DFT results

Within HSEsol, 4H-Ge (P63/mmc) (+2% uniaxial strain along [0001]) is found to have a calculated E_g of 0.5 eV.
Within r²SCAN, Hf2Zr2CN3 (P3m1, trigonal) (+3% equibiaxial strain in (0001)) (remark: doubtful) is found to have an E(ε) − E(0) of 39.03 meV/atom.
Within rigid-ion Morse (force field), n = 2 Ruddlesden–Popper Sr3Ti2O7 (ε_biax = -4.5% in the (110) plane, all other strains zero) is found to have an E(ε) − E(0) of 64.23 meV/atom and a mean in-plane stress (negative in compression) of -19.62 GPa.
Within GGA-PBEsol, CaCr2In4 (I4/mmm, tetragonal) (remark: not the ground state) is found to have a polycrystalline shear wave velocity of 2.111 km s⁻¹ and a θ_D^el of 253.6 K.
CdZn6Se7 (R3m, rhombohedral) (+1.5% equibiaxial strain in (0001)) was studied in HSE, where its a-axis lattice constant equals 4.131 angstrom, its lattice parameter c equals 69.44 angstrom, its mass per unit volume equals 5.133 g/cm^3, its average distance from each atom to its closest neighbor equals 2.481 angstrom, its minimum first-shell coordination distance d_min of Se equals 2.463 angstrom and its largest Se–ligand distance in the first coordination shell equals 2.649 angstrom.
Within SevenNet-l3i5 (machine-learned potential), BaIrSnO6 (P312, trigonal) is found to have a volume per atom of 16 Å³/atom.
Within r²SCAN+D3(BJ), Cu4Sb4Se3STe4 (Pm) (-2% biaxial strain in the (001) plane) is found to have a largest Te–ligand distance in the first coordination shell of 2.612 angstrom and a relative change in the (001) interplanar spacing of 1.675 %.
Within MS2, MgAg2F8 (I422) is found to have a calculated smallest direct gap of 1.960 eV.
BaHg2P2 (P-3m1) was studied in PET-MAD-S 1.6 (machine-learned potential), where its minimum optical phonon frequency ω_min at the Γ point (imaginary modes negative) equals 45.29 cm-1.
MgAl2SnO6 (P-3m1) was studied in SevenNet-0 (machine-learned potential), where its Voigt–Reuss–Hill shear modulus equals 41.96 GPa, its VRH Young's modulus equals 102.1 GPa, its c11 equals 246.7 GPa, its c12 equals 88.90 GPa, its c13 equals 14.20 GPa and its c33 equals 38.32 GPa.
TiCo2As2 (P-3m1) (+1.5% uniaxial strain along [1-100]) was studied in DFT-LDA, where its DOS within ~0.2 eV of E_F equals 0.849 states/eV per atom.
TaHf2S2Se4 (Cm, monoclinic) was studied in r²SCAN, where its DOS within ~0.2 eV of E_F equals 0.402 states/eV per atom.
Within r²SCAN+D3(BJ)-ATM, C7H3ClN2O2 (P-1) (at 1.5 GPa) (remark: doubtful) is found to have a CBM effective mass of 7.72 m₀.
Ti3Ni2Zn (P4/mmm) was studied in PET-OMat-S (machine-learned potential), where its c44 equals 54.62 GPa, its Poisson's ratio (Voigt–Reuss–Hill average) equals 0.374, its longitudinal sound velocity v_l (polycrystalline) equals 5.420 km s⁻¹, its polycrystalline shear wave velocity equals 2.430 km s⁻¹ and its θ_D^el equals 336.7 K.
Within r²SCAN, KBaP (F-43m) (+1.2% biaxial strain in the (110) plane) is found to have an E(ε) − E(0) of 1.286 meV/atom and a mean in-plane stress (negative in compression) of 0.517 GPa.
Ta2SnO6 (C2/c) (+1% uniaxial strain along [010]) was studied in HSE, where its calculated smallest direct gap equals 3.169 eV, its E(ε) − E(0) equals 0.635 meV/atom and its applied uniaxial stress (σ > 0 for tension) equals 1.578 GPa.
Within r²SCAN, LaHgGa2Al4 (P4/mmm) is found to have a minimum optical phonon frequency ω_min at the Γ point (imaginary modes negative) of 54.16 cm-1.
Ba2InSbP (P21/m) was studied in r²SCAN, where its a-axis lattice constant equals 8.199 angstrom, its lattice constant b equals 4.613 angstrom, its lattice parameter c equals 10.28 angstrom, its mass per unit volume equals 4.944 g/cm^3, its average distance from each atom to its closest neighbor equals 2.860 angstrom and its conventional unit-cell parameter β equals 110.4 °.
Rb2Sb2SSe3 (P1, triclinic) was studied in HSE, where its calculated smallest direct gap equals 2.285 eV.
Within r²SCAN, Sn3Zn2Te5 (R-3m) (at 2 GPa) is found to have a DOS within ~0.2 eV of E_F of 0.155 states/eV per atom.
Within MS-B86bl, Na2TlFeO4 (P2/m, monoclinic) is found to have a largest local spin magnetic moment μ_spin of 4.071 μ_B.
chloroform (P63, hexagonal) (pressure: 8 GPa) was studied in HSE06+D3, where its calculated E_g equals 6.3 eV.
RuNiPtGa (F-43m) (on the lattice of RuNiPtAl) was studied in GGA-PBEsol, where its DOS within ~0.2 eV of E_F equals 1.450 states/eV per atom, its ⟨v_F⟩ equals 1.663 10⁵ m/s and its largest local spin magnetic moment μ_spin equals 0.000 μ_B.
PbSnSeTe (P63mc, hexagonal) was studied in r²SCAN+rVV10, where its CBM effective mass equals 0.31 m₀.